copper(I) tetracyanoborate [No. 215] / DFT-PBEsol (remark: without LO-TO splitting) / highest optical phonon frequency at Γ: 2266 cm-1
MoAgNi2 [No. 139] / DFT-PBEsol (remark: without LO-TO splitting) / highest optical phonon frequency at Γ: 228 cm-1
AlB2-type zirconium diboride, biaxial ε_∥ = -1%, (10-10) plane / MACE-MPA-0 (machine-learned potential) (remark: without LO-TO splitting) / highest optical phonon frequency at Γ: 739 cm-1
Ir3Ru [No. 221] / PET-OMat-S (machine-learned potential) (remark: without LO-TO splitting) / highest optical phonon frequency at Γ: 172 cm-1